Calculated properties

| Formula | Space group | Case | Functional | Cell volume per atom [Å3/atom] |
|---|---|---|---|---|
| MgSn3 | P4/mmm | - | r2SCAN | 25.4 |
| RbKSc2P2O | I4mm | - | PBEsol | 22.3 |
| tantalum niobium carbide (Ta3Nb2C5) | Immm, orthorhombic | +0.75% isotropic strain within the (010) plane | r2SCAN | 11.3 |
| tantalum nickel boride (TaNi2B4) | Immm, orthorhombic | - | HSE06 | 8.5 |